Computed values

(110) zincblende SiGe surface, 7.8 Å film, hydrogen-capped | GGA-PBEsol | distance between the film's outermost nuclei other than H: 5.818 Å | shortest distance between two atoms other than H: 2.382 Å